As measured, Mg2CoH5 (P4/nmm) has a band gap of 2.0 eV (empty Mg p-states to valence band edge, X-ray absorption and emission). We ran r2SCAN on tetragonal dimagnesium cobalt pentahydride and found that its r2SCAN gap without the coupling is 0.39 eV. We ran r2SCAN on ZnS2O7 (zinc pyrosulfate) (P-1, No. 2) and found that its r2SCAN gap without the coupling is 5.64 eV.